- luzonite Ga3AlAs4 in P-43m, Fe on Ga's site, an ordered alloy: HSE06 nearest-neighbor Fe-As distance (charge state 0) 2.45 Å, magnitude of the Fe displacement from its lattice site for defect charge 0 0.00 Å, nearest-neighbor Fe-As distance (charge state -1) 2.46 Å, magnitude of the Fe displacement from its lattice site for defect charge -1 0.00 Å
- β-Si3N4(0001) with 6.0 NH2 and 6.0 NH per nm², band of the rock of CH3 bonded to C (mixed with the rock of CH2 bonded to C and N; the lower in wavenumber of 2 such; one mode per cell) at the reacting site before the step N-Hf(NH2)(NEtMe)2* + NH3 → N-Hf(NH2)2(NEtMe)* + HNEtMe (earlier: Hf(NEtMe)4 binds at N-H and loses NEtMe as HNEtMe, then NH3 replaces the grafted group's NEtMe with NH2, releasing HNEtMe), 1.5 nm² cell: PBEsol (remark: not checked against measurements) IR band intensity per simulation cell (electric field along the surface normal) 1.3 km/mol
- Mo(C$_6$H$_6$)$_2$* → Mo(C$_6$H$_6$)* + C$_6$H$_6$* step on Si-terminated tetragonal-phase MoSi$_2$(112) at an Cl pre-coverage of 6.1 nm⁻², 1.65 nm² cell: RPBE//rev-vdW-DF2 (remark: the barrier may be too high, as the path starts above the reactants' lowest state; the surface itself rearranges; the layer rearranges into a higher form than its reference, and a lower one may exist; the search may have missed a lower arrangement of the layer; may include a further rebuilding of the surface; only an estimate, as no saddle converged) apparent activation energy relative to the gas-phase reactant 3.45 eV
- cubic cadmium sulphide in F$\bar{4}$3m, palladium substituting for cadmium (Pd$_{Cd}$): r²SCAN (remark: the spin is unsure) unpaired electron number in the q = +1 state 3, unpaired electron number in the q = 0 state 2, unpaired electron number in the q = -1 state 1, local magnetic moment on the Pd atom in charge state +1, within its PAW sphere 1.16 μB, local magnetic moment on the Pd atom in charge state 0, within its PAW sphere 1.00 μB, local magnetic moment on the Pd atom in charge state -1, within its PAW sphere 0.63 μB
- lanthanum-doped HfO$_2$/SiO$_2$ on (001) silicon, Si atom (bonded to 1 F at 1.59 Å, 1 O at 1.64 Å and 2 Si at 2.36 Å; bonded to the added F; 0.5 Å into the Si from the Si/SiO2 interface at the channel's lower face) at a Si dangling bond (backed by two Si and one O) with added F (charge 0; 0.2 Å into the amorphous SiO2 from the Si/SiO2 interface at the channel's lower face) in a stack: r2SCAN ΔSCF on HSE06 geometries (remark: atoms' shifts narrowly missed their lab check; one small model of the interface; the frozen core made Si's shifts 12% too large in test molecules) ΔBE (Si 2p, same atom, with defect minus without) 0.84 eV
- CH$_3$NCH$_2$ adsorbed on the Si-terminated Mo$_5$Si$_3$(110) surface: rev-vdW-DF2 closest C(ads)–Si(surf) contact 1.94 Å, closest N(ads)–Mo(surf) contact 2.14 Å, longest carbon-hydrogen bond length in the adsorbate 1.11 Å, longest carbon-nitrogen bond length in the adsorbate 1.48 Å
- dissociation of adsorbed CHC(C)N into adsorbed CHCC and N on the Co/Si-terminated CoSi$_2$(110) surface: optB88-vdW//rev-vdW-DF2 (remark: not checked against measurements) surface reaction energy ΔE, each adsorbate in its own cell 0.80 eV
- [CrO$_2$(C$_4$H$_5$O$_6$)(OH)] (solvent: water), tetrahedral, singlet, ligand bound by 1 alcohol O, protonated at alcohol O and carboxyl O ×2; ligand, in any protonation state: L-tartrate: ωB97M-V/SMD//B3LYP-D4 with no outer waters intrinsic atomic orbital (IAO) charge of the Cr atom 1.47 e, total IAO partial charge on L-tartrate -0.28 e, hydroxide ligand IAO charge -0.29 e, mean IAO partial charge per oxo oxygen -0.45 e, q$_{IAO}$(most positive H) 0.440 e
- corundum (aluminum oxide), carbon substituting for oxygen (C$_{O}$), net spin 0 μB at charge +6 and 1 μB at charge +5, in a metastable form at charge +6: HISS (remark: it has rearranged away from the named sites; one charge is never the lowest (negative U); the same atoms are lower as another defect; an unsure charge correction; such values missed their lab check) ΔE$_{rel}$ at q = +6, initial geometry q = +5 2.61 eV, Huang–Rhys factor in charge state +6, starting from the geometry of charge state +5 35, effective harmonic phonon energy of the q = +6 potential energy curve in the +6/+5 configuration coordinate diagram 70 meV, ΔE$_{rel}$ at q = +5, initial geometry q = +6 2.64 eV, Huang–Rhys factor in charge state +5, starting from the geometry of charge state +6 32, effective harmonic phonon energy of the q = +5 potential energy curve in the +6/+5 configuration coordinate diagram 78 meV
- low-density amorphous InGaZnO$_4$ (5.53 g/cm³), nearest metal to an H on metal at interstitial H (charge -1): HSE06 on r2SCAN geometries (remark: such values missed their lab check; a learned potential made the glass; most sites include a lasting rearrangement of the glass; most sites probably have a lower form) mean absolute ⁷¹Ga quadrupolar coupling constant C_Q over 8 sites where that atom is Ga 23.2 MHz, smallest magnitude of the ⁷¹Ga quadrupole coupling constant C_Q over 8 sites where the metal is Ga 7.9 MHz, largest magnitude of the ⁷¹Ga quadrupole coupling constant C_Q over 8 sites where the metal is Ga 34.8 MHz, ⁷¹Ga NMR C_Q magnitude spread (1σ, 8 sites where that atom is Ga) 9.7 MHz, mean ⁷¹Ga NQCC magnitude C_Q, averaged over the 4 sites bonded to 3 O and 1 H 31.0 MHz
- rhombohedral perovskite LAO, niobium substituting for aluminum (Nb$_{Al}$): G0W0 from r2SCAN + r2SCAN relaxation energies (remark: less sure for a partly filled d or f shell; r2SCAN misplaces the host's 4f levels; the host's gap may be too narrow; not converged with the cell's size; not checked against measurements) (2+/+) charge transition level above the VBM 4.17 eV
- H2O2 adsorbed on Ir(111) precovered with 1.9 hfac per nm², 1.61 nm² cell, hfac: hexafluoroacetylacetonate: rev-vdW-DF2 (remark: an adsorbed state may be short-lived) adsorbate net charge from Bader charge analysis 0.14 e, work function shift upon adsorption -0.09 eV, highest harmonic vibrational frequency of the adsorbate 3142 1/cm